First-principles data

r2SCAN+rVV10 predicts that InEt3 adsorbed on bare Cu(111) (coverage 0.67 per nm², intact) (remark: this method missed its lab check; at best metastable, as a reacted form is lower in r2SCAN+rVV10) has an adsorption energy, defined as E(adsorbate/surface) − E(surface) − E(free adsorbate) of -1.53 eV.
hybrid DFT (HSE06) gives the C_Se/V_Se complex (vacancy on the opposite side of the layer) in free-standing monolayer 2H-WSe2 (remark: not checked against measurements) a formation energy when neutral (from graphite and solid Se) of 4.91 eV.
RPBE//r2SCAN+rVV10 predicts that the reaction AsH2C(CH3)3(g) → AsHC(CH3)3* + H* (dissociative adsorption) at two top atoms that surface each other across a trough (bare Si and bare Si) on H/Si(110) surface, H-covered everywhere but the reaction site (1.25 nm² cell) (remark: r2SCAN+rVV10 missed its lab check on barriers; the saddle covers only part of the step) has a ΔE‡ (from the start of the path) of 0.29 eV, a relative energy of the transition state (zero = separated reactants) of 0.12 eV and an activation energy for the back reaction of 1.87 eV.
one-shot HSE06 on r2SCAN+rVV10 orbitals and geometries gives a free-standing (-111) film of 6 cation layers cut from monoclinic (P21/c) HfO2 (bare, doped with 1 Al for Hf and 1 F for O per 44 Å² cell, dopants in the middle layers) (remark: not checked against measurements; the k-mesh can miss a band edge) an ionisation energy on the higher-vacuum-level side of 7.63 eV, an ionization energy (IE) on the side with the lower vacuum energy of 7.56 eV, an electron affinity χ on the side with the higher vacuum level of 2.17 eV, an electron affinity (E_vac − EC), lower-E_vac surface of 2.10 eV and a computed VBM–CBM gap (counting any surface states) of 5.46 eV.
transition-state theory on rev-vdW-DF2//r2SCAN+rVV10 gives tricarbonyl(1,3-cyclohexadiene)ruthenium adsorbed on a full inhibitor layer of butanal (bound by butanal → C4H7O* + ½ H2; 5.6 per nm²) on TiN (100), bare (1.78 nm² cell) (remark: not checked against measurements; its electronic state is in doubt; with estimated vibrations) a decadic logarithm of the molecular desorption rate constant in s⁻¹ at 150 °C of 12.8.
B2GP-PLYP-D3(BJ)//ωB97X-D3(BJ) predicts that dissociative ionization of gaseous W(CF3)Cl5 by electron impact to give WCl5 + CF3⁺ + 2 e⁻ (remark: not checked against measurements) has a thermochemical onset at 0 K of 10.10 eV.
transition-state theory on rev-vdW-DF2//r2SCAN+rVV10 predicts that the reaction O-[C8H11O2Si]* + Ru(EtCp)2 → O-Ru(EtCp)* + [C8H11O2Si]EtCp (Ru(EtCp)2 = bis(ethylcyclopentadienyl)ruthenium) at a full inhibitor layer of trimethoxy(phenyl)silane (bound by SiPh(OMe)3 + H* → SiC8H11O2* + CH4O; 2.1 per nm²) on amorphous SiO2 with 4.1 OH per nm² (1.45 nm² cell, gas at 10 Pa) (remark: not checked against measurements; a higher saddle may lie on the way; from a constrained structure, not a true saddle; one patch of a glass that a learned potential made; the separated products may be too high; the slab has a lower form; with estimated vibrations) has a log10(r_net / s⁻¹) per site at 150 °C, competing reactions neglected of -43.4, a log10(r_net / s⁻¹) per site at 250 °C, competing reactions neglected of -35.8 and a log10(r_net / s⁻¹) per site at 350 °C, competing reactions neglected of -30.5.
hybrid DFT (HSE06) gives the Mn_Si defect in β-Si3N4 (charge 0, spin 3/2, about Cs symmetry, nucleus: Mn with 4 N at 1.80 to 1.85 Å, part of the defect and with the most spin) (remark: not checked against measurements) a nuclear quadrupole coupling constant of ⁵⁵Mn of -85.4 MHz and an EFG asymmetry parameter η of 0.72.
ωB97X-D3(BJ) gives a ligand-transfer intermediate in the gas-phase reaction HfF4 + AlI3 → HfF3I + AlFI2 (singlet, with both the old and the new bonds, off the path) an Al-F internuclear distance for the bond formed in going from reactants to products of 1.76 Å and a Mayer bond order for the aluminum–fluorine bond established in the course of the reaction of 0.74.
PBE0-D3(BJ)/SMD//B3LYP-D4 with no outer waters gives the aqueous conversion of [VOF2(OH)(H2O)2] (distorted octahedral, singlet) to [VOF2(OH)(H2O)] (square pyramidal, singlet) (balanced by liquid water) (remark: not checked against measurements) a standard Gibbs energy difference (products − reactants) at 25 °C of -4.2 kJ/mol.
scalar-relativistic CCSD(T) predicts that an isolated neutral Ne–Sr atom pair (lowest electronic state found, classical scattering by the repulsive part of the potential, by centre-of-mass energy) (remark: not checked against measurements) has an elastic momentum-transfer cross section Qm at 100 eV of 3.16 Å², an elastic momentum-transfer cross section Qm at 300 eV of 1.79 Å², an elastic momentum-transfer cross section Qm at 1000 eV of 0.885 Å² and an elastic momentum-transfer cross section Qm at 3000 eV of 0.397 Å².
a collision-limit estimate on PBE0-D3(BJ) predicts that the gas-phase reaction PH2(OMe) → PH2 + OMe (remark: not checked against measurements) has an upper bound on log10(k∞/s⁻¹) at 200 °C of -15.8, an upper bound on log10(k∞/s⁻¹) at 300 °C of -9.8 and an upper bound on log10(k∞/s⁻¹) at 400 °C of -5.7.
r2SCAN on r2SCAN+rVV10 geometries predicts that a free-standing (100) film of 8 cation layers cut from tetragonal (P42/nmc) ZrO2 (indexed on a 3.6 × 3.6 × 5.2 Å cell, with 4 H2O taken up on each face per 37 Å² cell) (remark: the same calculation in r2SCAN+rVV10 missed its lab check) has an E_surf (mean of both faces, relative to the crystal and free H2O at 0 K) of -0.50 J/m².
RPBE on r2SCAN geometries gives V replacing Zr at the I2 fault, (0001) plane, in Zr in #194 (remark: not checked against measurements) a ΔE_seg (site adjacent to the fault plane, nearest position, negative = segregation favored) of -0.047 eV and a segregation energy at the lowest-energy site near the fault (negative = bound) of -0.085 eV.
ωB97M-V//ωB97X-D3(BJ) predicts that the gas-phase dissociation SnMeI → SnMe + I (remark: not checked against measurements) has a BDE(0 K) of 2.70 eV.
r2SCAN+rVV10 gives a TiO2/ZrO2 superlattice (anatase structure, (001) orientation) (3 and 1 cation planes in turn, stress-free, space group C2) (remark: not checked against measurements; its symmetry isn't settled) an effective coordination number of Zr of 5.7, a maximum Zr displacement from the ideal position of 0.00 Å and a maximum O displacement from the ideal position of 0.20 Å.
harmonic transition-state theory on rev-vdW-DF2 gives the elementary step Al(CH3)2ClF* → Al(CH3)ClF* + CH3* on RhAl(110) with mixed Al/Rh termination (remark: this method missed its lab check on barriers; an earlier saddle may be higher) a log10 of the forward rate constant in s⁻¹ at 200 °C of 9.3, a log10 of the forward rate constant in s⁻¹ at 300 °C of 9.7, a log10 of the forward rate constant in s⁻¹ at 400 °C of 9.9 and a 300 °C reverse rate constant per site at unit coverages, log10(k/s⁻¹) of 6.3.
ωB97M-V with measured sublimation enthalpies and rev-vdW-DF2's formation energy of the solid predicts that the reaction Ni(CH2CHCH2)Cp(g) + SiH4(g) → NiSi(s) + 8/5 CpH(g) + 11/5 H2(g) (remark: this method missed its lab check) has a reaction enthalpy ΔH at T = 298 K of -2.07 eV.
DFT (r2SCAN) predicts that the bcc Mo(110) / Al3-terminated C15 Al2Ca(111) junction (listed from the bottom up, matched at 12:3 surface cells, strained by up to 2.6%, close-packed rows parallel) (remark: this method missed its lab check; an idealized interface) has a Wa for Al2Ca over Mo of 3.71 J/m².
r2SCAN ΔSCF predicts that a Ga atom (with a share of the trapped electrons; neighbours O at 1.88, 1.98 and 2.01 Å; nearest metal In at 2.75 Å; 2.5 Å from the defect) at interstitial H (charge -1; as a hydroxyl; nearest metals Ga at 2.5 Å, Ga at 2.7 Å, In at 2.8 Å, In at 3.0 Å and Ga at 3.2 Å) in In-Ga-Zn oxide (amorphous, 2:3:1 metal atomic ratio) (remark: not checked against measurements; a learned potential made the glass; it may ionize in a larger cell; metals trap two of the electrons, and in HSE06 such forms are almost never as stable as charge +1; without the cell's charged background, about 0.2 eV higher per unit of positive charge) has a ΔEB(Ga 2p) with respect to the pristine-film Ga average of -0.70 eV.
ωB97M-V//ωB97X-D3(BJ) predicts that the gas-phase dissociative ionization e⁻ + GaMeF → GaMe + F⁺ + 2 e⁻ (remark: not checked against measurements) has a thermochemical onset at 0 K of 21.40 eV.
RPBE predicts that Pd on Co's site in Co in Fm-3m (remark: this method missed its lab check) has a hydrostatic strain-induced shift in formation energy at ΔV/V = -1.5% of 94 meV, a hydrostatic strain-induced shift in formation energy at ΔV/V = +1.5% of -90 meV, an E_f(ε) − E_f(0) for biaxial strain ε = -2% in the (111) plane of 196 meV, an E_f(ε) − E_f(0) for biaxial strain ε = +2% in the (111) plane of -166 meV, a change in defect formation energy at -1% strain under uniaxial stress along [100] of 17 meV and a change in defect formation energy at +1% strain under uniaxial stress along [100] of -16 meV.
DFT (r2SCAN) gives the N_i defect in IrAl intermetallic in #221 (under 1 bar of N2, if no compound forms) (remark: not checked against measurements; the real crystal is probably full of vacancies, unlike this ideal one) a base-10 logarithm of the solid solubility of nitrogen at 100 °C in atoms per matrix atom of -49.1, a base-10 logarithm of the solid solubility of nitrogen at 400 °C in atoms per matrix atom of -28.9 and a base-10 logarithm of the solid solubility of nitrogen at 800 °C in atoms per matrix atom of -19.4.
HSE06-D3(BJ)//r2SCAN+rVV10 with a CCSD(T) cluster correction predicts that the reaction Si2H6(g) → Si2H5* + H* (dissociative adsorption; Si2H5 goes to the Ge atom and H to the Si atom) at two bonded surface atoms (bare Si and bare Ge) on H/Si(110) surface, H-covered everywhere but the reaction site (1.25 nm² cell) (remark: r2SCAN+rVV10 missed its lab check on barriers) has a forward reaction barrier from the adsorbed state of 0.45 eV, a relative energy of the transition state (zero = separated reactants) of -0.02 eV, an activation energy for the back reaction of 2.22 eV and an overall activation energy, largest rise from any state to a later one of 0.45 eV.